First-principles data

[DFT-r2SCAN] ErAuPb (F-43m), (100) surface: surface energy = 1.12 J/m2
[DFT-r2SCAN] Ti6GaSi (P-6m2), (10-10) surface: surface energy = 2.07 J/m2
[DFT-r2SCAN] Nb3GaSi(130) (Cmmm): surface energy = 2.62 J/m2
[DFT-r2SCAN] Y2AgHg(331) (Fm-3m): surface energy = 1.14 J/m2
[r2SCAN+rVV10] B2 ScPd(211): surface energy = 1.67 J/m2
[DFT-r2SCAN] Cu6AuGe(0001) (P-6m2): surface energy = 1.22 J/m2
[DFT-r2SCAN] Dy3Ni3Ga8 (Immm), (100) surface, no spin: surface energy = 1.40 J/m2
[r2SCAN+rVV10] CsI3(100) (Pnma): surface energy = 0.19 J/m2
[DFT-r2SCAN] C15 YNi2(100), spin polarization neglected: surface energy = 1.57 J/m2
[DFT-r2SCAN] BaCu3Al2(100) (Cmmm) (remark: perhaps lowered by a distortion): surface energy = 0.73 J/m2
[DFT-r2SCAN] AcAu2Cd4(321) (I4/mmm): surface energy = 0.63 J/m2
[DFT-r2SCAN] WRh (Pmma), (001) surface: surface energy = 2.38 J/m2